DFT results

At the r2SCAN meta-GGA level, the (010) facet of Al4RhIr (space group C2/m) (5.4 Å thin film) shows a surface energy of 2.36 J/m2. According to SevenNet-l3i5 (machine-learned potential), the (100) facet of PtNa2S2 (space group Cmc21) (5.3 Å thin film) has a surface energy of 1.00 J/m2. At the DFT (PBEsol) level, the (101) facet of PdRb2I6 (space group I4/m) (19.0 Å thin film) shows a surface energy of 0.09 J/m2. At the r2SCAN meta-GGA level, the (100) surface of SrCuGaN (space group P4/nmm) (15.0 Å film) shows a surface energy of 1.04 J/m2. At the r2SCAN meta-GGA level, the (110) surface of Sr3MgIn2 (space group P4/mmm) (11.5 Å film) shows a surface energy of 0.55 J/m2. At the r2SCAN meta-GGA level, the (10-10) facet of Al3In2RhY3 (space group P-62m) (6.2 Å thin film) shows a surface energy of 1.24 J/m2. At the DFT (PBEsol) level, the (001) facet of Ba2Si (space group Pnma) (19.9 Å thin film) shows a surface energy of 0.48 J/m2. According to SevenNet-0 (machine-learned potential), the (110) surface of Cs2RbScF6 (space group Fm-3m) (9.9 Å film) has a surface energy of 0.29 J/m2.